DFT results

InGa2Al2P5 (R3m) was studied in PET-OMat-S (machine-learned potential), where its shear modulus (Hill average) equals 43.60 GPa, its Young's modulus (Hill average) equals 109.4 GPa, its elastic constant C11 equals 137.9 GPa, its elastic constant C12 equals 45.04 GPa, its elastic constant C13 equals 36.83 GPa and its elastic constant C33 equals 154.6 GPa.
Within DFT-PBEsol, SrSc2HfO6 (Imm2) (+1.5% biaxial strain in the (001) plane, other dimensions held) is found to have a mean electron mass of 1.38 m_e.